Compound  Symmetry  System  Method  Remark  Result
a shorted capacitor of tetragonal (P4mm) BaTiO3 (001) between Ir-ended IrAl(001) electrodes  -  17 cation planes thick, ending in BaO, CsCl-type IrAl strained to fit the film, abrupt single-domain model, at the interface that the polarization points away from  r2SCAN+rVV10  not checked against measurements; the electrode is strained by up to 6.2%  out-of-plane separation Δz between the film's outermost cations and the electrode's terminating plane 2.69 Å; buckling of the interfacial electrode plane 0.23 Å; Bader charge summed over the near half of the electrode, per interface area 0.80 e/nm²; Bader atomic charge averaged over the film's outermost O atoms -1.18 e; furthest extent of the film's oxygen beyond its last cation layer towards the electrode 0.52 Å
HCOOH* + Br* → HCOO* + HBr* on Mo(321)  -  -  rev-vdW-DF2  not checked against measurements  reaction energy relative to isolated adsorbed species, without coadsorbate interactions 1.32 eV
ScGe2 (scandium digermanide)  No. 63  after r2SCAN structural relaxation, unit cell with c < a < b  PBEsol + Boltzmann transport with a constant mean free path  the same calculation in r2SCAN missed its lab check; a component's sign depends on the scattering that is assumed; so anisotropic that a polycrystal's value can lie far from the mean  low-field Hall coefficient R_0 for H ∥ a at T = 295 K 1.38 ×10⁻¹⁰ m³/C; normal Hall coefficient at 295 K (low field along b, negative for n-type conduction) 0.700 ×10⁻¹⁰ m³/C; low-field ordinary Hall coefficient R_H at 295 K for B ∥ c 3.60 ×10⁻¹⁰ m³/C; direction-averaged ordinary low-field Hall coefficient R_H at 295 K (negative for electrons) 1.89 ×10⁻¹⁰ m³/C
Ga on As's site near the interface of pseudomorphic Al0.25Ga0.75As on GaAs(001)  -  Al0.25Ga0.75As side of interface 1, d = 4.9 Å, NN = 1 Al + 3 Ga  HSE06  one site in one model; this method missed its lab check  trap energy E_T − E_v in GaAs band-edge reference, vertical transition +1 → 0 0.20 eV; lattice relaxation energy following the vertical +1 → 0 transition 0.20 eV; trap energy E_T − E_v in GaAs band-edge reference, vertical transition 0 → +1 -0.11 eV; lattice relaxation energy following the vertical 0 → +1 transition 0.12 eV; mass-weighted structural difference between the equilibrium geometries in charge states +1 and 0 2.6 amu^½ Å
zinc blende Ge0.5Si0.5  -  Bi(Si) defect, ordered model, q = +1, n_def = 1×10²⁰ cm⁻³, without phonon-carrier scattering  PBEsol (partly with r2SCAN force constants) + T-matrix and Boltzmann transport  the same calculation in r2SCAN missed its lab check on dopants that give free carriers; from a small supercell, whose images affect the defect strongly; the real, disordered material conducts heat much less well  average inverse relaxation time for phonon-defect scattering at 0.5 THz 0.092 ns⁻¹; average inverse relaxation time for phonon-defect scattering at 1 THz 3.2 ns⁻¹; average inverse relaxation time for phonon-defect scattering at 1.5 THz 260 ns⁻¹; average inverse relaxation time for phonon-defect scattering at 2 THz 48 ns⁻¹; average inverse relaxation time for phonon-defect scattering at 3 THz 44 ns⁻¹; average inverse relaxation time for phonon-defect scattering at 4 THz 49 ns⁻¹
reaction chain-C6* → 2 CCC* on Si-terminated PtSi(011) (axes b < a < c)  -  chain-C6: a chain of bare carbon atoms  rev-vdW-DF2  this method missed its lab check  activation energy from the adsorbed reactant 1.89 eV
bare Si0.75Ge0.25(001)-2×1 surface, epitaxially strained to silicon (−1.0%)  -  reaction GeH4(g) → GeH3* + H* (dissociative adsorption) at the two atoms of one dimer (bare Ge and bare Ge), 2.36 nm² slab cell  HSE06-D3(BJ)//r2SCAN+rVV10  not checked against measurements; one random arrangement of the alloy  adsorption energy before reaction (negative if bound) -0.54 eV; reaction energy ΔE, separated reactants → product -1.80 eV
P42/nmc-phase HfO2 whose cation sites are 3.12% Mg and whose O sites are 1.56% vacant, the vacancies compensating the dopant  -  fully relaxed, single Hf31MgO63 SQS  LDA  not checked against measurements  min(a_pc, b_pc, c_pc) 5.003 Å; intermediate edge length of the pseudocubic cell 5.004 Å; longest edge of the pseudocubic cell 5.088 Å